compound	symmetry	case	method	remark	result
non-polar orthorhombic (Pbcn) HfO2 with Co on 3.12% of the cation sites and compensating vacancies on 1.56% of the O sites	-	stress-free, one quasi-random Hf31CoO63 cell	HSE06 on r2SCAN+rVV10 geometries	not checked against measurements	highest occupied state relative to that of the ferroelectric Pca2_1 phase (anion alignment) 0.26 eV; CBM position referenced to the CBM of the polar Pca21 phase, using anion alignment -0.04 eV
the second intermediate in the aqueous cleavage of the Si-Ge bond of Si(OSiH3)2(GeH3)-GeH3 (a cluster model of SiGe under its native oxide) by HF2⁻	-	3 further explicit waters, etchant at 1 mol/L, associative path; at this point: with the bond broken and a new group on the center	B3LYP-D4/C-PCM	-	interatomic distance r(Si-Ge) for the bond to the departing group 4.129 Å; new Si–F bond length 1.626 Å; angle θ between the newly formed bond and the bond to the leaving group (LG) 169 deg
I loss from SiI$_3$N(CH$_3$)$_2$* to give SiI$_2$N(CH$_3$)$_2$* and I* on Si-terminated C49-TiSi$_2$(021) (a axis shortest, b axis longest)	-	-	RPBE//rev-vdW-DF2	not checked against measurements	ΔE$_r$ (each adsorbed species calculated separately) -1.05 eV
gaseous SiBr2	-	name: dibromosilylene	ωB97M-V without VV10//ωB97X-D3(BJ)	-	permanent electric dipole moment 1.04 D; static electronic polarizability (α$_{xx}$ + α$_{yy}$ + α$_{zz}$)/3 11.1 Å3
bulk AlF$_3$ crystal	R-3c	etch reaction AlF3(s) + NH3(g) → AlF3(NH3)(g)	r2SCAN+rVV10	-	overall reaction energy per removed atom 1.56 eV
iridium interstitial in amorphous Ta$_{40}$W$_{35}$Si$_{25}$	-	relaxed from the largest voids, mean over sites	RPBE on r2SCAN geometries	not checked against measurements; a learned potential made the glass; the glass settled further at some sites	incorporation energy with respect to bulk Ir -0.39 eV
CH$_3$CC adsorbed on (110)-oriented, Al/Ni-terminated NiAl after predeposition of 12.8 Al atoms per nm²	-	0.94 nm² cell	RPBE//rev-vdW-DF2	the same calculation in rev-vdW-DF2 missed its lab check on clean surfaces	formation energy referenced to gas-phase CH$_4$ and H$_2$ 4.84 eV; change in E$_{ads}$ with respect to the pristine surface (positive = less strongly bound) 0.32 eV
beta-Si$_3$N$_4$	-	substitutional Fe impurity at the Si site, charge -1, spin 5/2, about Cs symmetry, nucleus: Si with 4 N at 1.68 to 1.75 Å, 3.05 Å from the atom with the most spin, mean of 2 alike	DD-PBE0 on HSE06 geometries	-	Voronoi atomic spin population ρ 0.014 electrons
a-GaZnO (Ga:Zn = 1:5)	-	O atom (bonded to 1 Ga and 2 Zn; 3.06 Å from the defect) at an O vacancy (charge 0; the missing O was bonded to 1 Ga and 2 Zn; nearest metals Ga at 1.6 Å, Zn at 1.7 Å, Zn at 2.4 Å, Zn at 2.8 Å and Zn at 2.8 Å)	LAK on r2SCAN geometries	such values missed their lab check; a learned potential made the glass; the sign means little, as η is near 1	nuclear quadrupole coupling constant C_Q of ¹⁷O -3.10 MHz
atomic H adsorbed on Mo(110) precovered with 2.3 (Cp) per nm²	-	1.75 nm² cell	RPBE//rev-vdW-DF2	the same calculation in rev-vdW-DF2 missed its lab check on clean surfaces; the clean surface's cell may differ in width	change in E$_{ads}$ with respect to the pristine surface (positive = less strongly bound) 0.04 eV
FeB-type HfSi	Pnma	r2SCAN structure, axes b < c < a	LAK + Boltzmann transport with a constant relaxation time	the same calculation in r2SCAN missed its lab check on Hall coefficients for a constant mean free path	initial slope dρ_H/dB of the ordinary Hall resistivity for B ∥ a at 295 K (negative if electron-like) -15.1 ×10⁻¹⁰ m³/C; weak-field ordinary Hall coefficient at 295 K with the magnetic field along the b axis -26.1 ×10⁻¹⁰ m³/C; ordinary Hall resistivity per unit field ρ$_H$/B at 295 K for weak B along c (negative for electron-like conduction) -11.1 ×10⁻¹⁰ m³/C; ordinary Hall coefficient R$_0$ in the weak-field limit at 295 K, averaged over directions (negative for electron-like carriers) -17.5 ×10⁻¹⁰ m³/C
a-InGaZnO (In:Ga:Zn = 3:1:1)	-	O atom (neighbours In at 2.09 Å (which has 5 O), In at 2.12 Å (5 O), In at 2.12 Å (5 O); 2.35 Å from the defect) at an O vacancy (charge 0; the missing O was bonded to 3 In and 1 Ga; nearest metals In at 1.7 Å, Ga at 1.7 Å, In at 2.6 Å, In at 2.8 Å and In at 3.5 Å)	r2SCAN with a full core hole	such values missed their lab check; a learned potential made the glass	O K-edge NEXAFS onset shift referenced to the same atom without the defect -0.25 eV; O K-edge XAS spectral centroid relative to that of the same atom in the absence of the defect -0.47 eV
amorphous HfO2 with 6.7 OH per nm²	-	reaction O-H* + HfCp(NMe2)3 → O-Hf(C5H5)(NMe2)2* + HNMe2 (HfCp(NMe2)3 = (cyclopentadienyl)tris(dimethylamido)hafnium) at a full inhibitor layer of butyl(dimethylamino)dimethylsilane (bound by SiMe2(nBu)(NMe2) + H* → SiC6H15* + C2H7N; 2.5 per nm²), less one molecule per cell,, 1.19 nm² cell, gas at 10 Pa	transition-state theory on ωB97M-V//r2SCAN+rVV10	not checked against measurements; one patch of a glass that a learned potential made; with estimated vibrations	log₁₀ of the net reaction rate per surface site (s⁻¹) at 150 °C, side reactions ignored -3.7; log₁₀ of the net reaction rate per surface site (s⁻¹) at 250 °C, side reactions ignored -4.1; log₁₀ of the net reaction rate per surface site (s⁻¹) at 350 °C, side reactions ignored -4.4
diamond cubic Si	Fd-3m	Sn on Si's site next to a vacancy of Si, charge 0, spin 1, about D3d symmetry, nucleus: Sn with 6 Si at 2.86 Å, part of the defect, 2.86 Å from the atom with the most spin	hybrid DFT (HSE06)	the ground state is unsure; the isotropic part lacks core polarization	¹¹⁹Sn isotropic hyperfine parameter 563 MHz; anisotropic ¹¹⁹Sn hyperfine coupling constant b (A∥ = a + 2b) -8.01 MHz
one As-for-Si substitution 0.4 Å deep in NbSi$_2$(10$\bar{1}$2) with Si termination	-	-	rev-vdW-DF2	-	perpendicular height of arsenic measured from the outermost atoms of the clean surface -0.21 Å; shift of As from its lattice site 0.18 Å; shortest As–Si distance 2.57 Å; shortest As–Nb distance 2.71 Å; net Bader charge of As -0.64 e; maximum relaxation distance of any host atom 0.06 Å
amorphous Ga-Zn oxide (Ga:Zn = 2:1)	-	O atom (bonded to 2 Ga and 1 Zn; 3.34 Å from the defect) at an O vacancy (charge 0; the missing O was bonded to 2 Ga and 1 Zn; nearest metals Ga at 1.5 Å, Ga at 1.7 Å, Zn at 2.2 Å, Ga at 3.2 Å and Ga at 3.3 Å)	DFT (r2SCAN)	not checked against measurements; a learned potential made the glass; with the core hole its sign may differ	O 1s binding energy shift in the initial-state approximation, relative to the O mean in the pristine film -0.69 eV; ΔE$_B$(O 1s, initial state) with respect to the same site in the defect-free cell -0.15 eV
4H-SiC	-	substitutional W impurity at the Si site, 4H polytype, charge +1, spin 1/2, on the quasi-cubic site of Si, about Cs symmetry, nucleus: Si with 4 C at 1.88 to 1.89 Å, 3.18 Å from the atom with the most spin	hybrid DFT (HSE06)	the isotropic part lacks core polarization	Fermi-contact hyperfine coupling a for silicon-29 -60.3 MHz; b(²⁹Si) (A∥ = a + 2b) -4.23 MHz
wurtzite ZnO	P63mc	N on O's site next to N on O's site, charge +2, C1 symmetry	HSE06 at r2SCAN's lattice	the structure may be metastable in r2SCAN; the structure changed as it relaxed	nitrogen–nitrogen bond distance in the defect centre 1.100 Å
indium gallium zinc oxide (InGaZnO$_4$)	P2/m	pair made of a Ga antisite on the Zn site and a native O interstitial, Ga and Zn ordered in rows, charge 0, spin 1/2, about C1 symmetry, nucleus: Ga with 5 O at 1.81 to 2.18 Å, 1.81 Å from the atom with the most spin	PBEsol on HSE06 geometries	this charge is never the stable one	⁶⁹Ga nuclear quadrupole coupling eQV_zz/h -39.6 MHz; Voronoi atomic spin population ρ -0.004 electrons
gas-phase reaction GaHI2 → GaHI + I	-	-	PBE0-D3(BJ)	not checked against measurements	ΔH$_{diss}$(298 K) of the bond 289.7 kJ/mol; reaction entropy at 298 K and 1 bar 134 J/(mol K)
HfCp2Cl2 adsorbed on TiN(111), with a full layer of O in the places of the next N, and H on one O in three	-	coverage 1.08 per nm², intact	r2SCAN+rVV10	not checked against measurements; an idealized termination	E$_{ads}$ (negative for stable adsorption) -1.08 eV
substitutional C on the Si sublattice at the Σ5 (310)/[001] STGB in fluorite NiSi$_2$	-	one solute atom per 0.92 nm²	RPBE	not checked against measurements	solute segregation energy to the energetically preferred site from a substitutional site in bulk NiSi$_2$ (negative if bound) -1.89 eV
NH$_2$- and H-covered AlN(10$\bar{1}$0), each outermost Al bearing one NH$_2$ and each outermost N one H	-	reaction N-H* + SiH2Cl2 → N-SiH2Cl* + HCl (first ligand exchange), 0.93 nm² cell	transition-state theory on rev-vdW-DF2//r2SCAN+rVV10	r2SCAN+rVV10 missed its lab check on barriers; a barrierless path may exist; a higher saddle may lie on the way; the saddle may be that of another motion	decadic logarithm of the rate per available site in 1/s, from the gas phase over the barrier, at 1 Torr and 100 °C -5.3; decadic logarithm of the rate per available site in 1/s, from the gas phase over the barrier, at 1 Torr and 200 °C -4.0; decadic logarithm of the rate per available site in 1/s, from the gas phase over the barrier, at 1 Torr and 300 °C -3.1; decadic logarithm of the rate per available site in 1/s, from the gas phase over the barrier, at 1 Torr and 400 °C -2.5; log10 of the rate constant in s⁻¹ from the adsorbed state at 100 °C -2.3; log10 of the rate constant in s⁻¹ from the adsorbed state at 200 °C 1.1
gas-phase oxidative addition of NH$_3$ to MoI$_4$ to form MoH(NH$_2$)I$_4$	-	-	ωB97X-D3(BJ)	-	Hirshfeld partial charge on the Mo atom of the first reactant 0.34 e; r(N-H) for the reacting bond of reactant 2 1.01 Å; Mayer bond order of the second reactant's reacting nitrogen–hydrogen bond 1.00; Hirshfeld charge of the nitrogen atom in the second reactant -0.33 e
a free-standing (101) film of 5 cation layers cut from tetragonal (P42/nmc) Hf0.5Zr0.5O2	-	indexed on a 3.6 × 3.6 × 5.2 Å cell, Hf and Zr in alternate planes, with 5 H2O taken up on each face per 45 Å² cell	r2SCAN+rVV10	not checked against measurements; some molecules are loosely bound and turn easily; sensitive to the arrangement of H	⟨M–O⟩ bond length of 3-coordinated O at the higher-vacuum-level termination 2.11 Å; average Bader charge of O bonded to 3 cations at the surface with the higher vacuum level -1.31 e; ⟨M–O⟩ bond length of 4-coordinated O at the higher-vacuum-level termination 2.21 Å; average Bader charge of O bonded to 4 cations at the surface with the higher vacuum level -1.34 e; average bond length of 1-fold cation-coordinated OH at the termination with the higher vacuum level 2.11 Å; average Bader charge of OH bonded to 1 cation on the surface with the higher vacuum level -0.69 e
MgGa	I41/a	r2SCAN structure	DFT (PBEsol)	-	mean Fermi velocity v$_F$ 8.15 ×10⁵ m/s
an adlayer of atomic Ni on Ni/Si-terminated NiSi(111)	-	1.16 nm² cell	rev-vdW-DF2	not checked against measurements; lies above a mixture of thinner and denser layers in rev-vdW-DF2; may be far too high, as forms that rebuild the surface were set aside	adsorbate formation energy averaged over the layer, 10.4 nm⁻², taking Ni(s) as the zero of energy for Ni -0.12 eV
a-InGaZnO (In:Ga:Zn = 1:3:2)	-	O atom (bonded to 1 In and 2 Ga at 1.84 to 2.14 Å), defect-free, quenched sample 7	DFT (r2SCAN)	such values missed their lab check; a learned potential made the glass	nuclear quadrupole coupling constant C_Q of ¹⁷O 5.00 MHz; EFG tensor asymmetry 0.30
a-InGaZnO (In:Ga:Zn = 1:4:1)	-	Ga atom (with a share of the trapped electrons; neighbours O at 1.96, 1.96 and 1.96 Å; nearest metal In at 2.67 Å; 1.53 Å from the defect) at an O vacancy holding one H (charge -1; as H on metal; the missing O was bonded to 1 In and 2 Ga; nearest metals Ga at 1.5 Å, In at 1.6 Å, Ga at 2.3 Å, Ga at 3.3 Å and Zn at 3.6 Å)	DFT (r2SCAN)	a learned potential made the glass; metals trap two of the electrons, and in HSE06 such forms are almost never as stable as charge +1	increase in s-electron count within the atomic sphere relative to the same atom without the defect 0.12
a-InGaO (In:Ga = 3:1)	-	In atom (bonded to 5 O; 2.52 Å from the defect) at interstitial H (charge -1; as a hydroxyl; nearest metals In at 2.4 Å, In at 2.5 Å, In at 2.6 Å, Ga at 2.9 Å and In at 2.9 Å)	HSE06 on r2SCAN geometries	such values missed their lab check, which had only other elements; a learned potential made the glass; it may ionize in a larger cell; metals trap two of the electrons, and in HSE06 such forms are almost never as stable as charge +1	C_Q(¹¹⁵In) -119 MHz
gas-phase abstraction Ru(EtCp)2 + H → Ru(cyclo[C(CHCH3)CHCHCHCH])(EtCp) + H2	-	-	transition-state theory with Eckart tunneling on PBE0-D3(BJ)//ωB97X-D3(BJ)	not checked against measurements	log10 rate constant (cm3 molecule-1 s-1, 100 °C, high-P limit) -12.1; log10 rate constant (cm3 molecule-1 s-1, 200 °C, high-P limit) -11.8; log10 rate constant (cm3 molecule-1 s-1, 300 °C, high-P limit) -11.6; log10 rate constant (cm3 molecule-1 s-1, 400 °C, high-P limit) -11.4
a-InGaZnO (In:Ga:Zn = 1:1:4)	-	Ga atom (neighbours O at 1.83, 1.85, 1.85 and 1.87 Å; nearest metal In at 2.86 Å; 3.19 Å from the defect) at interstitial H (charge 0; as H on metal; nearest metals Zn at 1.7 Å, Zn at 1.8 Å, Ga at 3.1 Å, Ga at 3.2 Å and Zn at 3.7 Å)	LAK on r2SCAN geometries	a learned potential made the glass; the structure isn't a minimum in HSE06; this form is never the stable one in HSE06	site-projected s spin magnetisation (PAW sphere) -0.003 electrons; p spin population ρ$_p$ inside the atom's PAW sphere -0.003 electrons; d-orbital spin population in the atom's PAW sphere 0.003 electrons